DFT results

Within optB88-vdW, hexagonal WCrTe4 (P-6m2) (remark: doubtful: the run may have ended in a false, metastable or unconverged electronic or spin state) is found to have a near-Fermi-level density of states (DOS, window half-width ≈ 0.2 eV) of 0.369 states/eV per atom, an electron spin polarization in an energy window around EF of 82.45 % and a maximum local spin moment of 2.556 Bohr magnetons.

Within DFT (PBEsol), monoclinic Ni3Sn2Bi2 (C2/m) (+0.75% isotropic strain within the (001) plane) is found to have a near-Fermi-level density of states (DOS, window half-width ≈ 0.2 eV) of 0.464 states/eV per atom, an energy relative to the unstrained structure of 0.887 meV per atom and an average in-plane stress (tensile positive) of 1.048 GPa.

CuPt-ordered GaAs0.5Sb0.5 (R3m) (P = 1.5 GPa) was studied in DFT (PBE), where its near-Fermi-level density of states (DOS, window half-width ≈ 0.2 eV) equals 0.024 states/eV per atom.

Within r2SCAN meta-GGA, kappa-Fe3AlC (Pm-3m) (-0.75% biaxial strain in the (110) plane) is found to have a near-Fermi-level density of states (DOS, window half-width ≈ 0.2 eV) of 0.679 states/eV per atom, an electron spin polarization in an energy window around EF of 25.48 % and a maximum local spin moment of 1.670 Bohr magnetons.

tetragonal Hf2TiVN4 (P4mm) was studied in revTPSS, where its near-Fermi-level density of states (DOS, window half-width ≈ 0.2 eV) equals 0.495 states/eV per atom.

cubic AuMnSi (F-43m) was studied in DFT (PBEsol), where its near-Fermi-level density of states (DOS, window half-width ≈ 0.2 eV) equals 0.202 states/eV per atom, its average vF equals 9.795 10⁵ m/s, its electron spin polarization in an energy window around EF equals 97.52 % and its maximum local spin moment equals 3.741 Bohr magnetons.

ThOs2 (Fd-3m) was studied in DFT-LDA, where its near-Fermi-level density of states (DOS, window half-width ≈ 0.2 eV) equals 0.862 states/eV per atom.

Co2ZrSnH6 (Amm2) (-1.6% biaxial strain in the (001) plane) was studied in DFT (PBEsol), where its near-Fermi-level density of states (DOS, window half-width ≈ 0.2 eV) equals 0.500 states/eV per atom, its electron spin polarization in an energy window around EF equals -10.84 %, its maximum local spin moment equals 0.363 Bohr magnetons, its energy relative to the unstrained structure equals 3.576 meV per atom and its average in-plane stress (tensile positive) equals -3.993 GPa.

Fe5Co3Pd2 (P4/mmm) was studied in WC, where its near-Fermi-level density of states (DOS, window half-width ≈ 0.2 eV) equals 0.664 states/eV per atom, its electron spin polarization in an energy window around EF equals -56.30 % and its maximum local spin moment equals 2.841 Bohr magnetons.

hexagonal TaVSe2Te2 (P-6m2) (in the unit cell of TaNbSe2Te2) was studied in PBE+D3(BJ), where its near-Fermi-level density of states (DOS, window half-width ≈ 0.2 eV) equals 0.960 states/eV per atom, its electron spin polarization in an energy window around EF equals -18.31 % and its maximum local spin moment equals 0.855 Bohr magnetons.

Within DFT (PBEsol), tetragonal Gd2SbO2 (I4/mmm) (in the unit cell of Gd2BiO2) is found to have a near-Fermi-level density of states (DOS, window half-width ≈ 0.2 eV) of 0.150 states/eV per atom, an electron spin polarization in an energy window around EF of -7.67 % and a maximum local spin moment of 6.770 Bohr magnetons.

tetragonal La2AlRuO6 (P4/mmm) (P = 3 GPa) was studied in WC, where its near-Fermi-level density of states (DOS, window half-width ≈ 0.2 eV) equals 0.341 states/eV per atom.